Simulation summary

* subsurface O interstitial in Cu(100), O in its lowest-energy position at depths up to 2.15 Å, 1.7 atoms nm⁻²: rev-vdW-DF2 O height above the topmost atoms of the clean surface -1.65 Å, r(O–nearest Cu) 1.97 Å, Bader effective charge of O -1.07 e
* gaseous (SiH3)2O, name: disiloxane: binary-encounter-Bethe (BEB) theory on Hartree-Fock orbitals with an ωB97M-V threshold (remark: not checked against measurements) maximum of the total ionization cross section σ$_{ion}$(E) for electron collisions 9.23 Å², electron impact energy at maximum σ$_{ion}$ 70 eV
* dissociative ionization of gas-phase IrCl4 by electron impact to give IrCl3⁺ + Cl + 2e⁻: CCSD(T)//ωB97X-D3(BJ) (remark: not checked against measurements; a ground state's spin is unsure) E$_{th}$ (thermochemical, 0 K) 11.59 eV
* gaseous MnBr(CO)3, name: bromotricarbonylmanganese: B2GP-PLYP-D3(BJ)//ωB97X-D3(BJ) (remark: not checked against measurements) adiabatic IE 7.68 eV
* gas-phase reaction SiCl3(CH2CH2CH3) + Si(O)(OSiH3)2 → SiCl(OSiH3)2(OSiCl2(CH2CH2CH3)), second reactant: a molecular model of a silanone, which is an Si=O; surface modeled: silica: ωB97M-V//ωB97X-D3(BJ) (remark: not checked against measurements) enthalpy of reaction at 298 K -323.8 kJ/mol, reaction Gibbs energy Δ$_r$G at 100 °C and 1 bar -251.3 kJ/mol, reaction Gibbs energy Δ$_r$G at 200 °C and 1 bar -231.3 kJ/mol, reaction Gibbs energy Δ$_r$G at 300 °C and 1 bar -211.4 kJ/mol, reaction Gibbs energy Δ$_r$G at 400 °C and 1 bar -191.7 kJ/mol
* dissociation of adsorbed SiI$_3$CH$_2$CHCH$_2$ into adsorbed CH$_2$CHCH$_2$ and SiI$_3$ on the Si-terminated CoSi$_2$(111) surface: optB88-vdW//rev-vdW-DF2 (remark: not checked against measurements) reaction energy relative to isolated adsorbed species, without coadsorbate interactions -0.80 eV
* NH$_2$/NH-terminated a-Si$_3$N$_4$ (4.3 NH$_2$ nm⁻², 4.3 NH nm⁻²), etch step (*N)3SiF + H2O(g) → (*N)2SiF(OH) + *NH (H2O breaking the Si-N back bond), at the Si atom initially bonded to one F (1.61 Å) and three N (1.74, 1.74, 1.75 Å), 1.74 Å bond cleaved, 1.16 nm² surface cell: r²SCAN+rVV10 (remark: its edge-sharing tetrahedra may be unusually reactive; one patch of a glass that a learned potential made; one site of one small amorphous model; the surface is metastable, as it has a lower form) change Δp in the outward component of the cell's electric dipole moment from the starting surface to the final state with products adsorbed -0.18 e Å
* titanium (space group P6$_3$/mmc), Mo solute: PBEsol on r²SCAN geometries (remark: the same calculation in r2SCAN missed its lab check on differences between solutes; this route is in doubt) equilibrium activation enthalpy of vacancy-assisted diffusion, with its most stable site as the zero of energy 2.45 eV